{"compound": "TaTiRu2", "space_group": "Pmma", "system": "+0.5% biaxial strain in the (010) plane", "method": "r²SCAN", "maximum distance from Ta to its first-shell neighbors [Å]": 3.225, "lattice strain Δd/d0 of the (010) planes [%]": -0.394}
{"compound": "MnGe2SeTe2", "space_group": "Immm", "method": "TM", "remark": "not the ground state", "maximum local spin moment [μB]": 4.294}
{"compound": "monochlorosilane", "space_group": "Cmc2_1", "method": "HSE06+D3", "remark": "doubtful", "orientationally averaged effective hole mass (harmonic average) [m_0]": 1.790}
{"compound": "La3Cu4In4", "space_group": "I-43m", "method": "OFR2", "calculated bandgap energy [eV]": 0.00}
{"compound": "C3Te2", "space_group": "Cmce", "method": "PBEsol+D3(BJ)", "calculated minimum direct band gap [eV]": 0.629}
{"compound": "Ba2ZnMg", "space_group": "Imm2", "method": "r²SCAN", "calculated density [g/cc]": 4.164, "mean nearest-neighbour distance [Å]": 3.177, "unit-cell parameter a [Å]": 4.014, "b [Å]": 6.013, "unit cell dimension c [Å]": 12.04, "average of the 2 shortest interatomic distances from the Mg site [Å]": 2.783}
{"compound": "CrRhGa", "space_group": "P3m1", "method": "GGA-PBEsol", "remark": "doubtful", "bulk modulus K [GPa]": 182}
{"compound": "RuNiPtTi", "space_group": "F-43m", "method": "MACE-MPA-0 (machine-learned potential)", "min. optical phonon freq. at Γ (imag. as negative) [cm-1]": 89.48}
{"compound": "Hf2Ti2IrCu", "space_group": "P4/mmm", "method": "AM05", "calculated bandgap energy [eV]": 0.00}
{"compound": "cubic calcium metasilicate perovskite", "system": "-2.25% biaxial strain in the (001) plane", "method": "DFT-LDA", "calculated minimum direct band gap [eV]": 5.334}
{"compound": "In3BP3As", "space_group": "Amm2", "method": "BEEF-vdW", "remark": "without LO-TO splitting", "ω_max(Γ) [cm-1]": 551}
{"compound": "CaCdAs", "space_group": "C2/m", "method": "GGA-PBEsol", "elastic Debye temperature θD [K]": 252.2}